r2SCAN+rVV10 with HSE06 band edges predicts that a hexagonal BN (0001)/orthorhombic GeSe (100) stack has a valence band discontinuity ΔE$_v$ (positive if higher in BN) of -1.79 eV and a conduction band discontinuity ΔE$_c$ (positive if higher in BN) of 2.39 eV.

r2SCAN+rVV10 with HSE06 band edges predicts that a cubic NaBr (100)/rhombohedral Ba$_3$V$_2$O$_8$ (0001) stack has a valence band discontinuity ΔE$_v$ (positive if higher in NaBr) of 0.486 eV and a conduction band discontinuity ΔE$_c$ (positive if higher in NaBr) of 0.482 eV.

r2SCAN+rVV10 with HSE06 band edges gives Fm-3m SrF2(110) on P4mm BaTiO3(100), fit 2 a valence band discontinuity ΔE$_v$ (positive if higher in SrF$_2$) of -2.39 eV and a conduction band discontinuity ΔE$_c$ (positive if higher in SrF$_2$) of 3.39 eV.

r2SCAN+rVV10 with HSE06 band edges predicts that a tetragonal SnO$_2$ (100)/orthorhombic Cu$_3$AsS$_4$ (110) stack has a valence band discontinuity ΔE$_v$ (positive if higher in SnO$_2$) of -3.15 eV and a conduction band discontinuity ΔE$_c$ (positive if higher in SnO$_2$) of -1.27 eV.

r2SCAN+rVV10 with HSE06 band edges predicts that a hexagonal BeO (11$\bar{2}$0)/cubic CdTe (110) stack has a valence band discontinuity ΔE$_v$ (positive if higher in BeO) of -3.21 eV and a conduction band discontinuity ΔE$_c$ (positive if higher in BeO) of 5.10 eV.

r2SCAN+rVV10 with HSE06 band edges predicts that an orthorhombic GeF$_2$ (101)/rhombohedral Al$_2$O$_3$ (01$\bar{1}$2) stack has a valence band discontinuity ΔE$_v$ (positive if higher in GeF$_2$) of 0.349 eV and a conduction band discontinuity ΔE$_c$ (positive if higher in GeF$_2$) of -2.71 eV.

r2SCAN+rVV10 with HSE06 band edges predicts that a cubic RbH (100)/orthorhombic SrCaSn (001) stack has a valence band discontinuity ΔE$_v$ (positive if higher in RbH) of -3.40 eV and a conduction band discontinuity ΔE$_c$ (positive if higher in RbH) of -0.115 eV.

r2SCAN+rVV10 with HSE06 band edges predicts that a monoclinic InNbO$_4$ (110)/cubic PbS (110) stack has a valence band discontinuity ΔE$_v$ (positive if higher in InNbO$_4$) of -3.26 eV and a conduction band discontinuity ΔE$_c$ (positive if higher in InNbO$_4$) of 1.16 eV.